Calculations on CuAsS in R-3m with r2SCAN+rVV10 yield a plasma frequency of 3.90 eV, a v_F,rms of 4.08 ×10⁵ m/s, a ρλ of 14.0 ×10⁻¹⁶ Ω m², a minimum plasma frequency of 3.02 eV, a largest principal plasma frequency of 4.27 eV and a ρλ along the most favorable axis of 11.6 ×10⁻¹⁶ Ω m².
With r2SCAN+rVV10 shifted to the HSE06 gap, we obtain for Ba2Se3 in I41md an ordinary refractive index at 589 nm of 2.57 and a refractive index along the c axis at 589 nm of 2.42.
Calculations on RhRuMoW in Pmmm with r2SCAN yield an absorptive part of the interband relative permittivity at 3 eV of 30 and an absorptive part of the interband relative permittivity at 5 eV of 15.
With r2SCAN, we obtain for NiCo2Si in I-4m2 a m(Ni) of 0.23 μB and a m(Si) of -0.05 μB.
Calculations on AgTl3Na3Cl8 in C2/m with r2SCAN+rVV10 yield a formation energy per atom of -1.41 eV/atom.
With r2SCAN, we obtain for RuBa3N3 in P63/m a Ru NQCC (absolute value) of 31.0 MHz, a frequency of the uppermost Ru NQR line of 9.29 MHz, a V_zz at the N nucleus of 0.42 ×10²¹ V/m², an electric field gradient asymmetry η at the nitrogen nucleus of 0.32, a N NQCC (absolute value) of 0.207 MHz and a frequency of the uppermost N NQR line of 0.172 MHz.
With r2SCAN, we obtain for V2YTlO8 in I-4m2 a splitting of the top two valence bands of 0.15 eV.
Calculations on C5H9EuN2O8 in C2221 with r2SCAN+rVV10 yield a magnetic moment of 0.24 μB/atom.
With HSE06, we obtain for Co2Na5S4Br in I4mm a calculated minimum direct band gap of 3.70 eV.
With r2SCAN, we obtain for Al2Pd6Sr3 in Im-3m a Pd–Al nearest-neighbor distance of 2.61 Å and a Sr–Pd nearest-neighbor distance of 3.11 Å.
With r2SCAN, we obtain for FeV3Nb2 in R-3m a 11 component of the elastic stiffness tensor in Voigt notation of 299 GPa, a 12 component of the elastic stiffness tensor in Voigt notation of 137 GPa, a 13 component of the elastic stiffness tensor in Voigt notation of 146 GPa, a 33 component of the elastic stiffness tensor in Voigt notation of 274 GPa, a 44 component of the elastic stiffness tensor in Voigt notation of 81.0 GPa and a 14 component of the elastic stiffness tensor in Voigt notation of 6.8 GPa.
Calculations on NbCuS2 in P63/mmc with r2SCAN yield a conduction-band density-of-states effective mass of 1.1 m_e, an electron effective density of states (Nc) at 300 K of 2.9e+19 cm⁻³, an energy of the next conduction band above the lowest one of 1.17 eV, a hole effective mass of 0.66 m_e, a m_dh* of 2.6 m_e and a N_V (300 K) of 1.1e+20 cm⁻³.
With r2SCAN, we obtain for AlAg2BaF8 in P-1 a 45 component of the elastic stiffness tensor in Voigt notation of 0.8 GPa, a 46 component of the elastic stiffness tensor in Voigt notation of -1.4 GPa and a 56 component of the elastic stiffness tensor in Voigt notation of -8.2 GPa.
With r2SCAN+rVV10, we obtain for C14H10CoN6O4 in Cc a bulk-to-shear modulus ratio of 3.59, a longitudinal wave speed c_L of 4.04 km s⁻¹, a v_t of 1.82 km s⁻¹, an average speed of sound of 2.05 km s⁻¹, a Debye temperature (Θ_D) of 277 K and a theoretical minimum κ_L of 0.88 W/mK.
With r2SCAN+U shifted to the HSE06 gap, we obtain for K2Fe(TeO4)2·2H2O in P-1 a refractive index n (λ → ∞) of 1.75, an ion-clamped dielectric constant of 3.06, a n at 589 nm of 1.82, a long-wavelength birefringence of 0.068, a Δn at 589 nm of 0.148 and an energy at which direct absorption first reaches 1 per micrometre of 2.28 eV.
With r2SCAN, we obtain for VGe2 in P6222 a V_zz at the V nucleus of -1.09 ×10²¹ V/m², an electric field gradient asymmetry η at the vanadium nucleus of 0.71, a V NQCC (absolute value) of 1.38 MHz, a frequency of the uppermost V NQR line of 0.279 MHz, a V_zz at the Ge nucleus of -6.92 ×10²¹ V/m² and an electric field gradient asymmetry η at the germanium nucleus of 0.60.